Task: estimate the r2SCAN result for an O atom (bonded to 3 In and 1 Ga; 3.46 Å from the defect) at an O vacancy with one H 4.1 Å away (charge -1; as H on metal; the missing O was bonded to 1 In and 2 Ga; the metals nearest to the vacant site are In at 1.6 Å, In at 1.6 Å, In at 2.9 Å, In at 3.2 Å and Ga at 3.5 Å) in amorphous oxide of In and Ga in the atomic ratio 2:1 (remark: such values missed their lab check; a learned potential made the glass; metals trap two of the electrons, and in HSE06 such forms are almost never as stable as charge +1).
Answer: nuclear quadrupole coupling constant C_Q of ¹⁷O -2.77 MHz and quadrupole asymmetry parameter η 0.47

Q: What does r²SCAN with semicore states give for an O atom (bonded to 1 In and 2 Ga at 1.84 to 2.25 Å) in amorphous oxide of In and Ga in the atomic ratio 1:5 (non-defective cell, melt-quench realization 5) (remark: such values missed their lab check; a learned potential made the glass)?
A: The nuclear quadrupole coupling constant C_Q of ¹⁷O is 5.74 MHz.